At the rev-vdW-DF2//r²SCAN+rVV10 level, the reaction O-H* + Ru(EtCp)2 → O-Ru(EtCp)* + EtCpH (Ru(EtCp)2 = bis(ethylcyclopentadienyl)ruthenium) at a full inhibitor layer of acetic acid (bound by AcOH + OH* → C2H3O2* + H2O; 3.4 per nm²) on a-SiO2 with an OH site density of 4.1 sites/nm² (1.45 nm² supercell) (remark: not checked against measurements; one patch of a glass that a learned potential made; the slab has a lower form) shows an E_TS relative to the separated reactants of 2.05 eV, a surface reaction barrier starting from the adsorbed state of 2.79 eV, an adsorbed-product state energy with respect to the isolated reactants of 1.60 eV and a reaction energy including product desorption, relative to the separated reactants of 1.99 eV.

At the optB88-vdW//r²SCAN+rVV10 level, the reaction [S]* + HfCp(NMe2)3 → NMe2* + [S]Hf(C5H5)(NMe2)2* (HfCp(NMe2)3 = (cyclopentadienyl)tris(dimethylamido)hafnium) at a full inhibitor layer of benzenethiol (bound by PhSH → C6H5* + S* + ½ H2; 1.9 per nm²) on bare Ru(0001) (1.57 nm² cell) (remark: not checked against measurements; from a constrained structure, not a true saddle) shows an E_TS relative to the separated reactants of 0.67 eV and a surface reaction barrier starting from the adsorbed state of 1.74 eV.

According to r²SCAN+rVV10, the reaction HfCp2Me2 → Hf(C5H5)2Me* + Me* (HfCp2Me2 = bis(cyclopentadienyl)dimethylhafnium) at a full inhibitor layer of acetic acid (bound by AcOH → C2H3O2* + ½ H2; 7.4 per nm²), less one molecule per cell, on bare W(110) (1.48 nm² cell) (remark: not checked against measurements; from a constrained structure, not a true saddle; the inhibitors move aside, over an unknown barrier) has an E_TS relative to the separated reactants of 4.85 eV, a surface reaction barrier starting from the adsorbed state of 5.34 eV and a transition-state destabilization by the inhibitor (positive if raised), inhibited minus uninhibited surface at their respective best sites of 7.25 eV.

According to HSE06-D3(BJ)//r²SCAN+rVV10, the reaction O-H* + Ru(tmm)(CO)3 → O-Ru(CO)3(tmm·H)* (Ru(tmm)(CO)3 = tricarbonyl(trimethylenemethane)ruthenium) at a full inhibitor layer of (dimethylamino)trimethylsilane (bound by SiMe3(NMe2) + H* → SiC3H9* + C2H7N; 2.0 per nm²), less one molecule per cell, on β-Si3N4(0001) with mixed OH/NH termination (6.0 and 6.0 groups per nm², respectively) (1.50 nm² supercell) (remark: not checked against measurements; the slab has a lower form) has an E_TS relative to the separated reactants of 0.73 eV, a surface reaction barrier starting from the adsorbed state of 1.46 eV, a transition-state destabilization by the inhibitor (positive if raised), inhibited minus uninhibited surface at their respective best sites of -0.09 eV and an adsorbed-product state energy with respect to the isolated reactants of -0.55 eV.

At the r²SCAN+rVV10 level, the reaction O-H* + Hf(NMe2)4 → O-Hf(NMe2)3* + HNMe2 (Hf(NMe2)4 = tetrakis(dimethylamido)hafnium) at a full inhibitor layer of bis(dimethylamino)dimethylsilane (bound by SiMe2(NMe2)2 + H* → SiC4H12N* + C2H7N; 1.8 per nm²) on a-Al2O3 with an OH site density of 7.2 sites/nm² (1.11 nm² supercell) (remark: not checked against measurements; one patch of a glass that a learned potential made; the slab has a lower form; the top may be a constrained point on the way into the layer) shows an E_TS relative to the separated reactants of -0.32 eV and a surface reaction barrier starting from the adsorbed state of 0.33 eV.